First-principles data

theta-Al2O3 (space group C2/m) | r2SCAN | mass density: 3.62 g/cc | E_hull (compound itself excluded from the hull): 21 meV/atom | E_coh per atom: 6.43 eV/atom [experimental value: density = 3600 kg/m³ (θ, approximate value); Al2O3 (phase not stated): cohesive energy = 730 kcal/mol]
ReP3 (space group Pnma) | r2SCAN, without spin-orbit coupling, over all directions | effective mass of electrons: 0.58 m_e
Ti4Ni2As3 (space group Amm2) | r2SCAN+rVV10 | E_f: -0.9 eV/atom
Zn2SiTe4 (space group I-42m) | r2SCAN+rVV10 | E_f: -0.3 eV/atom
AlGe2Bi (space group Cc) | r2SCAN+rVV10 | E_f: 0.1 eV/atom
Y3InO6 (space group R-3) | r2SCAN (remark: without LO-TO splitting) | maximum zone-center phonon frequency (no LO-TO splitting): 614 cm^-1
Tb3Pt4Ga7 (space group C2/m) | r2SCAN | mass density: 11.36 g/cc | E_hull (compound itself excluded from the hull): 20 meV/atom | DOS at EF: 0.44 per eV per atom
NaZn2GaTe4 (space group I-42m) | phonons at Γ and the response to a field (r2SCAN) | relative permittivity εr (static, AMSET input): 10.1 | effective polar phonon frequency in energy units: 23 meV
RuRh4 (space group R-3m), (0001)-oriented surface | r2SCAN | E_surf: 2.2 J/m^2
melilite-type Sr2ZnGe2OS6 | DD-r2SCANH with spin-orbit coupling | excess of the smallest direct bandgap over the fundamental bandgap at the DD-r2SCANH level: 0.03 eV
Pd2SbTe (space group P-6m2) | r2SCAN+rVV10 | mass density: 9.15 g/cc | E_hull (compound itself excluded from the hull): 12 meV/atom | E_coh per atom: 3.95 eV/atom | DOS at EF: 0.48 per eV per atom
Fe2Co3Si (space group P-3m1) | r2SCAN, for the best-conducting or the mean polarisation (remark: above a zero of ε1 at 1.13 eV that is too damped to count) | lowest plasmon excitation energy (polarization-averaged or polarized along the best-conducting direction): 18.23 eV
CsAl(SeO4)2 (space group P-3) | HSE06 | calculated minimum direct band gap: 6.00 eV
Sr2Au3Sb (space group Fmmm) | G0W0 from r2SCAN | τe at 2 eV (G₀W₀): 7.7 fs | inelastic mean free path of electrons at 2 eV from one-shot GW: 3.3 nm | inelastic mean free path of electrons at 5 eV from one-shot GW: 0.9 nm | hot-hole lifetime at 2 eV (G0W0): 4.9 fs | inelastic scattering length of holes at 2 eV in the G0W0 approximation: 2.7 nm
cheremnykhite (Pb3Zn3V2TeO14) | HSE06 | E_f: -1.7 eV/atom
1T-Li2NiO2 | r2SCAN+U, Reuss's bound at 300 K | bulk modulus at 300 K (Reuss average, r2SCAN+U): 114.9 GPa